DFT results

[transition-state theory on ωB97M-V//r²SCAN+rVV10] amorphous Si₃N₄ film surface with NH₂ and NH site densities of 4.3 and 4.3 nm⁻², respectively, reaction OctPO3H2 → C8H18O3P* + H* (by O-H scission, opening one of the surface's Si-N bonds; OctPO3H2 = octylphosphonic acid), at a gas pressure of 10 Pa, in a 2.33 nm² simulation cell (remark: r2SCAN+rVV10 missed its lab check on sticking probabilities; a higher saddle may lie on the way; its edge-sharing tetrahedra may be unusually reactive; one patch of a glass that a learned potential made; the slab has a lower form): log10 of the surface reaction rate constant relative to the adsorbed state, k in s⁻¹, T = 250 °C = 12.4
[transition-state theory on optB88-vdW//r²SCAN+rVV10] hydroxylated monoclinic ZrO2(-111), with 4.5 bridging OH per nm², reaction MoCl5 → MoCl4* + Cl* at a full inhibitor layer of butanethiol (bound by BuSH + OH* → C4H9S* + H2O; 3.0 per nm²), less one molecule per cell,, 1.33 nm² cell, gas at 10 Pa (remark: not checked against measurements; from a constrained structure, not a true saddle; the true top may be higher; with estimated vibrations): log10 of the surface reaction rate constant relative to the adsorbed state, k in s⁻¹, T = 400 °C = 4.5
[transition-state theory on ωB97M-V//r²SCAN+rVV10] a-SiO₂ with a surface OH coverage of 4.1 per nm², reaction O-H* + SiH2I2 → O-SiHI2* + H2, at a gas pressure of 10 Pa, in a 1.45 nm² simulation cell (remark: r2SCAN+rVV10 missed its lab check on sticking probabilities; one patch of a glass that a learned potential made; the slab has a lower form; with estimated vibrations): log10 of the surface reaction rate constant relative to the adsorbed state, k in s⁻¹, T = 250 °C = -2.7
[transition-state theory on rev-vdW-DF2//r²SCAN+rVV10] clean Co(0001), reaction [C4H9S]* + Ru(EtCp)2 → EtCp* + [C4H9S]Ru(EtCp) (Ru(EtCp)2 = bis(ethylcyclopentadienyl)ruthenium) at a full inhibitor layer of butanethiol (bound by BuSH → C4H9S* + ½ H2; 6.1 per nm²), at a gas pressure of 10 Pa, in a 1.47 nm² simulation cell (remark: not checked against measurements; a structure isn't fully relaxed; a surface atom is drawn up, over an unknown barrier; an inhibitor lifts off the surface, over an unknown barrier; from a constrained structure, not a true saddle; with estimated vibrations): log10 of the surface reaction rate constant relative to the adsorbed state, k in s⁻¹, T = 250 °C = -53.8